Task: estimate the r2SCAN+D3(BJ) result for an isolated sheet of monoclinic gallium selenide (GaSe) (space group C2/m, #12) (2L).
Answer: mean distance to the nearest neighbour 2.443 Å, height between the outermost atoms 8.788 Å and mean spacing of the layers 5.610 Å

Q: What does GGA-PBEsol give for a film with its surfaces parallel to the (010) planes of scandium indium nitride (ScInN2) (approx. thickness: 8 Å, orientation: {110} (parent cubic basis), substitution: Al for outermost Sc)?
A: The mean distance to the nearest neighbour is 2.107 Å, the height between the outermost atoms is 6.567 Å and the distance from a replaced site to the nearest atom of the rest of the film is 1.954 Å.

Task: estimate the GGA-PBEsol result for the (11-20) surface of HfVN2 (space group P-6m2) (7.3 Å film).
Answer: mean distance to the nearest neighbour 2.024 Å, distance between the film's outermost nuclei 6.020 Å and shortest distance between two atoms 1.900 Å

Q: What does r²SCAN give for α-Nb2C(100) (space group Pnma, #62) (21.7 Å thin film)?
A: The mean distance to the nearest neighbour is 2.163 Å, the distance between the film's outermost nuclei is 20.51 Å and the shortest distance between two atoms is 2.086 Å.